- Y3FeAl3Si2 in P-62m: r²SCAN modulus of rigidity (G) 75.8 GPa, Young's modulus E 179 GPa
- MoP3O9 in Cc: derived from the RPA on the spins' coupling (on r²SCAN+U's orbitals) (remark: too small to rank the orders) ΔE_RPA = E(FM) − E(lowest antiparallel order) 0.8 meV per magnetic atom